With PET-OMat-S (machine-learned potential), we obtain for LiB in P63/mmc, #194 a ΔE_f of -0.17 eV atom⁻¹.

With r2SCAN+D4, we obtain for spinel ZnIn2O4 in Fd-3m, #227 a volume per atom of 12.6 Å^3/atom.

Calculations on LaYSbSe in P2/m, #10 with AM05 (remark: doubtful: it includes the strain energy of another functional's geometry) yield a ΔE_f of -1.51 eV atom⁻¹.

With r2SCAN, we obtain for InAl2Ga2As5 in Imm2 a reciprocal of the direction-averaged inverse hole effective mass of 0.192 m_e and a highest phonon frequency at q = 0 for the cell used in the calculation of 358.1 cm-1.